Simulation summary

optB88-vdW//r2SCAN+rVV10 run on clean (0001) facet of Co, reaction [C5H7O2]* + CoCp(CO)2 → [C5H7O2]Co(C5H5)(CO)* + CO (CoCp(CO)2 = dicarbonyl(cyclopentadienyl)cobalt) at a full inhibitor layer of acetylacetone (enol) (bound by Hacac → C5H7O2* + ½ H2; 2.7 per nm²), less one molecule per cell,, 1.47 nm² cell (remark: not checked against measurements) finished: final-state energy with products adsorbed, relative to reactants at infinite separation = -1.18 eV, ΔE, separated reactants → separated products = 0.06 eV
r2SCAN+rVV10 run on amorphous Si3N4 with 4.3 NH2 and 4.3 NH per nm², carrying the product of CoCp(CO)2 → Co(C5H5)(CO)* + CO, reaction Co(C5H5)(CO)* + H2 → Co(C5H5)(CO)(H2) (which leaves the surface, with the co-reactant's H-H bond parted), 1.16 nm² cell (remark: not checked against measurements; a structure isn't fully relaxed; its edge-sharing tetrahedra may be unusually reactive; one patch of a glass that a learned potential made; the precursor's own reaction is doubtful; the slab has a lower form) finished: final-state energy with products adsorbed, relative to reactants at infinite separation = -0.25 eV, ΔE, separated reactants → separated products = 0.30 eV, energy cost of desorbing the volatile by-product = 0.55 eV